ordered In0.125Al0.875N (Cm, #8), Sb_Al center, alloy with ordered site occupancy, 2a crystallographic site with 4 adjacent nitrogen atoms, 1.91 Å away on average by HSE → maximum stable charge state, q_max 2 e, minimum stable charge q_min -1 e